First-principles data

L21 DyAu2In by BEEF-vdW -> mean density of states in a window of roughly ±0.4 eV centred on E$_{F}$ 1.490 states/eV per atom, spin polarization near the Fermi level -72.69 %, largest atomic spin magnetic moment 4.526 μ_B
NbIr in Pmma, gallium replacing iridium (site 1 of 2), 1/12 substitution by HSE06 (remark: doubtful: the average over energy may be far from the value at the Fermi level itself, and can even change the other way) -> mean density of states in a window of roughly ±0.4 eV centred on E$_{F}$ 0.633 states/eV per atom
PdGeTe in P213, neutral Pd-on-Te antisite, 24-atom cell by r2SCAN -> mean density of states in a window of roughly ±0.4 eV centred on E$_{F}$ 0.372 states/eV per atom
WRh$_{3}$ in P6$_{3}$/mmc, calcium replacing rhodium, 1/18 substitution by r2SCAN -> mean density of states in a window of roughly ±0.4 eV centred on E$_{F}$ 0.685 states/eV per atom
ordered ZrPdAgIn$_{0.5}$Al$_{0.5}$ in P$\bar{4}$m2 by rev-vdW-DF2 -> mean density of states in a window of roughly ±0.4 eV centred on E$_{F}$ 0.428 states/eV per atom
Ca2Zn7In in P-4m2, Ni substituting for Zn (site 3 of 5), 14.3% Ni by PBEsol -> mean density of states in a window of roughly ±0.4 eV centred on E$_{F}$ 0.517 states/eV per atom
Ca3ZrTa3N8 in R-3m by HSE06 -> mean density of states in a window of roughly ±0.4 eV centred on E$_{F}$ 0.134 states/eV per atom
Ni10Al2SeS3 in Amm2 by rev-vdW-DF2 -> mean density of states in a window of roughly ±0.4 eV centred on E$_{F}$ 0.575 states/eV per atom, Ni$_{5}$AlSe$_{2}$–Ni$_{5}$AlS$_{2}$ mixing energy (I4/mmm endmembers as reference) -0.763 meV per atom
Nb$_{5}$C$_{4}$N in R$\bar{3}$m by GAM -> mean density of states in a window of roughly ±0.4 eV centred on E$_{F}$ 0.404 states/eV per atom
tetragonal Pt$_{3}$Al in P4/mbm by r²SCAN+SOC -> mean density of states in a window of roughly ±0.4 eV centred on E$_{F}$ 0.521 states/eV per atom
Cr$_{3}$HfTi$_{2}$N$_{6}$ in P3m1, neutral chromium vacancy (site 1 of 3), 48 atoms/cell by r2SCAN -> mean density of states in a window of roughly ±0.4 eV centred on E$_{F}$ 0.264 states/eV per atom, spin polarization near the Fermi level -10.17 %, total magnetization of the cell 27.81 μ_B, largest atomic spin magnetic moment 2.510 μ_B
Hf$_{2}$Nb$_{4}$CN$_{5}$ in P3m1, neutral niobium vacancy (site 1 of 4), 48 atoms/cell by HSE06 -> mean density of states in a window of roughly ±0.4 eV centred on E$_{F}$ 0.217 states/eV per atom
La$_{4}$Ir$_{3}$Cu in Pmm2, neutral iridium vacancy (site 3 of 3), 32 atoms/cell by optB88-vdW -> mean density of states in a window of roughly ±0.4 eV centred on E$_{F}$ 0.620 states/eV per atom
LuPtAs in P6$_{3}$/mmc by r2SCAN -> mean density of states in a window of roughly ±0.4 eV centred on E$_{F}$ 0.230 states/eV per atom
Ti$_{2}$V$_{3}$C$_{4}$ in C2/m, tin replacing vanadium (6-fold site), 1/9 substitution by r2SCAN -> mean density of states in a window of roughly ±0.4 eV centred on E$_{F}$ 0.457 states/eV per atom
Ca$_{3}$LaSn$_{12}$ in P4/mmm, neutral lanthanum-on-calcium antisite defect (site 1 of 2), 32 atoms/cell by AM05 -> mean density of states in a window of roughly ±0.4 eV centred on E$_{F}$ 0.478 states/eV per atom
Pt7Cu in Fm-3m by AM05 -> mean density of states in a window of roughly ±0.4 eV centred on E$_{F}$ 1.189 states/eV per atom
Sn8Ge7Si in P1, Al substituting for Ge (site 6 of 7), 1 in 14 by HISS -> mean density of states in a window of roughly ±0.4 eV centred on E$_{F}$ 0.108 states/eV per atom
TaW$_{3}$S$_{2}$Se$_{6}$ in Pmm2 by GFN1-xTB (tight binding) -> mean density of states in a window of roughly ±0.4 eV centred on E$_{F}$ 0.408 states/eV per atom
CaGe$_{3}$ in I4/mmm by vdW-DF3-opt1 (remark: doubtful) -> mean density of states in a window of roughly ±0.4 eV centred on E$_{F}$ 0.416 states/eV per atom
HfSnPt$_{2}$Se$_{8}$ in C2/m, neutral hafnium-on-platinum antisite defect, 24 atoms/cell by LDA -> mean density of states in a window of roughly ±0.4 eV centred on E$_{F}$ 0.244 states/eV per atom
Mn$_{2}$AlCoC$_{4}$ in C2 by HSE06 -> mean density of states in a window of roughly ±0.4 eV centred on E$_{F}$ 0.176 states/eV per atom, spin polarization near the Fermi level 92.71 %, largest atomic spin magnetic moment 2.806 μ_B
In$_{4}$N$_{2}$PAs in R3m, carbon replacing nitrogen (site 2 of 2), 1/8 substitution by HSE06 -> mean density of states in a window of roughly ±0.4 eV centred on E$_{F}$ 0.082 states/eV per atom
IrSnSe$_{4}$ in C2/m by optB88-vdW -> mean density of states in a window of roughly ±0.4 eV centred on E$_{F}$ 0.606 states/eV per atom